Computed values

We ran B3LYP-D4/C-PCM with no outer waters on [CrO3(H3PO4)] in aqueous solution (tetrahedral, singlet, ligand bound by 1 phosphoryl O, protonated at phosphoryl O ×3; ligand, in any protonation state: phosphate) and found that its Cr–phosphoryl O bond length is 1.877 Å and its d(Cr–O_oxo) is 1.591 Å.